DFT results

With PET-OMat-S (machine-learned potential), we obtain for FeCoPtNi in Pmmm (-0.5% biaxial strain parallel to (001)) an E(ε) − E(0) of 0.540 meV/atom and an average of the two in-plane principal stresses (tension taken as positive) of -1.412 GPa.
With MACE-MPA-0 (machine-learned potential), we obtain for Zr4HfSiN2 in P-6m2 (-1.2% biaxial strain parallel to (0001)) an E(ε) − E(0) of 3.734 meV/atom and an average of the two in-plane principal stresses (tension taken as positive) of -2.972 GPa.
With MACE-MPA-0+D3(BJ) (machine-learned potential), we obtain for C4H10N2O4 in P212121 (-1% biaxial strain parallel to (001)) an E(ε) − E(0) of 0.262 meV/atom and an average of the two in-plane principal stresses (tension taken as positive) of -0.509 GPa.
With PET-MAD-S 1.6 (machine-learned potential), we obtain for TaAsP in P2/c (+1.6% uniaxial strain along [010], other dimensions held) an E(ε) − E(0) of 2.572 meV/atom and an axial stress under uniaxial loading (tensile positive) of 2.956 GPa.
With MACE-MPA-0 (machine-learned potential), we obtain for an atomically thin sheet of Ge2Bi2Se5 (biaxial strain ε∥ = +1%) an E(ε) − E(0) of 1.237 meV/atom and an average in-plane stress σ2D (+ tensile, − compressive) of 1.196 N/m.
With DFT-PBEsol, we obtain for In4GaSb5 in I-4 (applied [001]–[100] shear of +6.75%) an E(ε) − E(0) of 13.25 meV/atom and a shear stress component of 1.930 GPa.
Calculations on U2OsC2 in I4/mmm ((001) in-plane biaxial strain of +3.6%, no out-of-plane cell relaxation) with DFT-r2SCAN (remark: doubtful) yield an E(ε) − E(0) of 48.14 meV/atom and an average of the two in-plane principal stresses (tension taken as positive) of 12.47 GPa.
With PET-OMAD-S (machine-learned potential), we obtain for CaNi2As2 in P4/nmm (-4.5% biaxial strain parallel to (001)) an E(ε) − E(0) of 25.00 meV/atom and an average of the two in-plane principal stresses (tension taken as positive) of -5.331 GPa.
With DFT-r2SCAN, we obtain for Au3Cu2 in P-3m1 (+1.2% uniaxial deformation along [11-20]) (remark: doubtful) an E(ε) − E(0) of -0.224 meV/atom.
With SCAN, we obtain for VFe2Al in Fm-3m ((001) in-plane biaxial strain of +1%, no out-of-plane cell relaxation) an E(ε) − E(0) of 4.330 meV/atom and an average of the two in-plane principal stresses (tension taken as positive) of 6.254 GPa.
With r2SCAN+D3(BJ), we obtain for SbS in P-3m1 (-1% biaxial strain parallel to (0001)) an E(ε) − E(0) of 1.483 meV/atom and an average of the two in-plane principal stresses (tension taken as positive) of -0.934 GPa.
With DFT-r2SCAN, we obtain for SrSn2Se3 in Immm (+2.4% uniaxial deformation along [010]) an E(ε) − E(0) of 5.512 meV/atom and an axial stress under uniaxial loading (tensile positive) of 2.492 GPa.